{"formula": "Al1 Ga2 N2 P1", "sg": "Cm, No. 8", "xc": "PBEsol", "remark": "doubtful: the gap is so narrow that the bands may be inverted", "directionally averaged hole effective mass (harmonic mean) [m_e]": 0.385}
{"formula": "Ag1 Pt4", "sg": "I4/m, No. 87", "xc": "r²SCAN+D3(BJ)", "calculated band gap [eV]": 0.00}
{"formula": "Al1 Ga1 Hg1 Se2", "sg": "C2/m, No. 12", "xc": "SevenNet-0 (machine-learned potential)", "remark": "doubtful: it relaxed to a cell whose proportions differ from the given one's by over 8%", "E_f [eV atom⁻¹]": -0.54}
{"formula": "platinum digermanide", "sg": "Fm3̄m, No. 225", "xc": "r²SCAN", "length of lattice vector a [Å]": 6.016, "density ρ [g/cc]": 10.38, "average distance from each atom to its closest neighbor [Å]": 2.605, "Ge–neighbour distance averaged over the 4 closest atoms [Å]": 2.605}